- thermal ALD process for CoSi with Co(CO)3(NO) as the first precursor and Si3H8 as the second reactant on Co- and Si-co-terminated CoSi(100), doses: 10 Pa for 2 s then 100 Pa for 10 s, with 5 s purges: a mean-field microkinetic model on RPBE//rev-vdW-DF2 (worse than guessing on published processes) (remark: this model missed its lab check; growth from the precursor alone may be false; the model has no sink for the precursor's carbon, so any that stays limits growth; saturation is unsure, as dense layers rebuild the surface; no growth of CoSi, with solid Si3N4 favoured; that may be false, as this functional puts deposition too far uphill) net Co gain per ALD cycle at a substrate temperature of 200 °C 0.13 atoms/nm², net Si gain per ALD cycle at a substrate temperature of 200 °C 0.27 atoms/nm²
- thermal atomic layer deposition of CoSi2 from CoCl2 followed by SiH3CH3 on the Si-terminated CoSi2(111) surface, doses: 10 Pa for 2 s then 100 Pa for 10 s, with 5 s purges: a mean-field microkinetic model on r²SCAN+rVV10//rev-vdW-DF2 (worse than guessing on published processes) (remark: this model missed its lab check; growth from the precursor alone may be false; some by-products' volatility is assumed; saturation is unsure, as dense layers rebuild the surface; self-limited growth, off the film's composition; the amount may depend on the film's assumed reach) net Co gain per ALD cycle at a substrate temperature of 300 °C 24 atoms/nm², net Si gain per ALD cycle at a substrate temperature of 300 °C 24 atoms/nm²